DFT results

Q: What does r2SCAN give for Sb diffusion along the coincidence interface between Rh (111) and the Al-terminated (0001) face of α-Al₂O₃ (3:1 lattice match, 30° rotation, strains of -2.2% and -2.2% in Al₂O₃) (remark: this method missed its lab check; an idealized interface; the cell's two interfaces act on each other across the thin layer)?
A: The energy barrier for migration along [-101] of the pair formed by Sb on a Rh site and a Rh vacancy is 1.96 eV and the energy barrier for migration along [1-21] of the pair formed by Sb on a Rh site and a Rh vacancy is 1.96 eV.